Calculated properties

crystal; symmetry; case; theory; result
MgHg2S3 (0 1 0); Imm2; 18.4 Å film; PET-MAD-S 1.6 (machine-learned potential); γ_surf 0.26 J m-2
Ga5NAs4 (1 0 0); Imm2; 5.8 Å film; GGA-PBEsol; IP 5.10 eV
CsRbAs3; Fmmm; Sr substituting for Cs, 1 in 6; PET-OMat-S (machine-learned potential); ΔE_sub 0.08 eV
A15 V3Sn; -; Ag on the vanadium site (Ag_{V}), 1 in 24; GGA-PBEsol; ΔE_sub 0.64 eV